First-principles data

Sr2AgO2Br [R-3m], (11-20) surface, 8.0 Å film; HSE06; calculated minimum vertical band gap: 3.417 eV